Calculated properties

According to DFT (r2SCAN), dissolved Ta in WC (space group P-6m2) (rich limits set by the pure elements or spontaneous vacancies, ignoring other compounds) (remark: this method missed its lab check) has an equilibrium activation energy Q for diffusion via W vacancies in the W-rich limit, measured from its lowest-energy site of 10.18 eV and an activation energy for W-vacancy-mediated diffusion at equilibrium under C-rich conditions, referenced to the most stable site of 9.72 eV.